Computed values

- Ga6AlP3As4 (Imm2), neutral Ga vacancy defect (VGa) (site 6 of 6), 28-atom cell, from the pure elements: GGA-PBEsol formation energy E_f 3.8 eV
- K3InCl6 (R-3), neutral Cu interstitial (Cu(i)), 30-atom cell, from the pure elements: HSE (remark: doubtful: it includes the strain energy of another functional's geometry) formation energy E_f 1.6 eV
- Hf3Zr2C4N (R-3m), neutral Hf vacancy (site 1 of 2), 30-atom cell, from the pure elements: GGA-PBEsol (remark: doubtful: it relaxed to a cell whose proportions differ from the given one's by over 8%) formation energy E_f 9.4 eV
- Sn3Ge13 (Cm), neutral Ge vacancy defect (VGe) (site 6 of 13), 48-atom cell, Ge-rich: SG4 (remark: doubtful: it includes the strain energy of another functional's geometry) formation energy E_f 1.8 eV
- ZrTiPd14 (P4/mmm), neutral Pd vacancy defect (VPd) (site 5 of 5), 32-atom cell, from the pure elements: TM (remark: doubtful: it includes the strain energy of another functional's geometry) formation energy E_f 2.1 eV
- Ti4N (Pm-3m), neutral N vacancy, 35-atom cell, N-rich: r2SCAN+D3(BJ)-ATM formation energy E_f 4.6 eV
- La4MnOS6 (P63mc), neutral S vacancy defect (VS) (5-fold site), 24-atom cell, from the pure elements: r²SCAN (remark: not the ground state; doubtful: the run may have ended in a false, metastable or unconverged electronic or spin state) formation energy E_f 4.3 eV
- Sc2Co3Ga (R-3m), neutral Ga vacancy defect (VGa), 24-atom cell, from the pure elements: r2SCAN+rVV10 (remark: doubtful: it includes the strain energy of another functional's geometry) formation energy E_f 1.0 eV
- Ba2GeBi5 (I4mm), neutral Bi vacancy defect (VBi) (12-fold site), 32-atom cell, from the pure elements: AM05 formation energy E_f 0.6 eV
- La2Cu3Ge (Fmmm), neutral Ge on the Cu site (GeCu) (site 2 of 2), 36-atom cell, from the pure elements: PET-OMat-S (machine-learned potential) formation energy E_f -1.1 eV
- rhodium (Rh) (Fm-3m), neutral H interstitial (H(i)), 27-atom cell, from the pure elements: r²SCAN formation energy E_f 0.3 eV
- CsNiC2N2Cl (I4/mmm), neutral Cs vacancy defect (VCs), 28-atom cell, from the pure elements: TM (remark: doubtful: it includes the strain energy of another functional's geometry) formation energy E_f 4.4 eV
- InGaAl5P7 (R3m), neutral P vacancy defect (VP) (site 4 of 7), 42-atom cell, from the pure elements: HSE (remark: doubtful: it includes the strain energy of another functional's geometry) formation energy E_f 4.8 eV
- TiNbMo6 (Amm2), neutral Mo vacancy defect (VMo) (site 4 of 4), 32-atom cell, from the pure elements: rVV10 (remark: doubtful: it includes the strain energy of another functional's geometry) formation energy E_f 3.0 eV
- MgAl2GeN4 (Pm), neutral Mg on the Ge site (MgGe), 32-atom cell, from the pure elements: LDA (remark: doubtful: it includes the strain energy of another functional's geometry) formation energy E_f 2.3 eV
- TiCu3S4 (I-42m), neutral S on the Ti site (STi), 32-atom cell, from the pure elements: LDA (remark: doubtful: it includes the strain energy of another functional's geometry) formation energy E_f 4.4 eV